With DFT (r2SCAN), we obtain for the (111) surface of BaCu3Si2 in Cmcm an electron work function of 2.52 eV.
With DFT (r2SCAN), we obtain for a (101̄2) slab of InSc₂ in P6₃/mmc an electron work function of 3.72 eV.
With DFT (r2SCAN), we obtain for the (100) surface of MgPd2Sn2 in Pmmn an electron work function of 4.49 eV.
With DFT (r2SCAN), we obtain for a (100) slab of Ga₂Mg₃Ge₃ in Pnma an electron work function of 4.16 eV.
Calculations on a (100) slab of Dy₄As₃S in I4/mmm with DFT (r2SCAN) yield an electron work function of 3.30 eV.
Calculations on a (101̄4) slab of GdCaO₂ in R3̄m with DFT (r2SCAN) yield an electron work function of 2.97 eV.
Calculations on the (101) surface of BaZnBi2 in I4/mmm with DFT (r2SCAN) yield an electron work function of 3.70 eV.
With DFT (r2SCAN), we obtain for a (210) slab of Ru₂P in Pnma an electron work function of 4.76 eV.